Calculated properties

Q: What does rev-vdW-DF2 give for a 2-atom Mg cluster on bare β-Si3N4(0001) (lowest form found, unreacted with the surface) (remark: the same calculation in r2SCAN+rVV10 missed its lab check; the intact adatom is only metastable; a cluster changed between flat and heaped in this method; the surface is metastable, as it has a lower form)?
A: The island binding energy per atom with respect to well-separated adatoms (> 0 if bound) is 0.07 eV and the E$_{detach}$ (one atom to an isolated adatom) is 0.15 eV.

Q: What does r2SCAN+rVV10 give for a 2-atom Mo cluster on Si(100)-(2×1), with one H on each dimer atom (lowest form found, including any reaction with the surface) (remark: this method missed its lab check; an atom lies within the surface; the lowest form lies wholly beneath the top layer; it reacts with the surface, and a lower structure may well be missing)?
A: The island binding energy per atom with respect to well-separated adatoms (> 0 if bound) is 0.11 eV, the energy per atom relative to the bulk metal is 2.46 eV and the mean adsorption energy per atom relative to free atoms (positive = exothermic) is 3.53 eV.